Calculated properties

rev-vdW-DF2 gives an AlBN₂(11-20) slab (R3m) (7.2 Å slab) (remark: doubtful: it includes the strain energy of another functional's geometry) a surface energy of 1.44 J/m2.
DFT (LDA) predicts that the (110) surface of CSi4 (C2/m) (9.5 Å film) (remark: doubtful: it includes the strain energy of another functional's geometry) has a surface energy of 1.32 J/m2.
DFT-PBE gives a B2 nickel monoaluminide(110) slab (6.1 Å slab) a surface energy of 1.57 J/m2.
DFT-PBEsol gives a VNbO₄(100) slab (I-4m2) (3.9 Å slab) a surface energy of 0.64 J/m2.
PET-MAD-S 1.6 (machine-learned potential) gives the (001) surface of MnP-type PtGe (Pnma) (9.1 Å film) a surface energy of 1.14 J/m2.
MACE-MPA-0 (machine-learned potential) predicts that a FeCoNi(010) slab (Imm2) (5.2 Å slab) has a surface energy of 2.40 J/m2.
PBE+D4 predicts that the (110) surface of CaLaCd2 (Fm-3m) (8.1 Å film) (remark: doubtful: it includes the strain energy of another functional's geometry) has a surface energy of 0.86 J/m2.
DFT-PBEsol predicts that a Ti₂HfCN₂(10-10) slab (P-3m1) (8.0 Å slab) has a surface energy of 3.23 J/m2.